Simulation summary

Q: What does r²SCAN+rVV10 give for VOCl2 [C2/m]?
A: The mean distance d_avg of the 2 nearest atoms from the V site is 1.790 angstrom.